HSE06+D3(BJ) predicts that a neutral Se vacancy (site 1 of 4) in Pt2SSe2Te (Pm) (24-atom cell) has an average DOS within approximately ±0.4 eV of the Fermi level of 0.224 states/eV per atom.
HSE06 gives ZrAuIn (P6_3/mmc, hexagonal) an average DOS within approximately ±0.4 eV of the Fermi level of 0.317 states/eV per atom.
BEEF-vdW gives Hg substituting for In (16-fold site) in Cu7In6 (R-3m) (1 in 24) an average DOS within approximately ±0.4 eV of the Fermi level of 0.343 states/eV per atom.
r2SCAN+SOC predicts that Au substituting for Pd (next to 8 Pd and 4 W) in WPd7 (I4/mmm) (1 in 28) has an average DOS within approximately ±0.4 eV of the Fermi level of 0.769 states/eV per atom.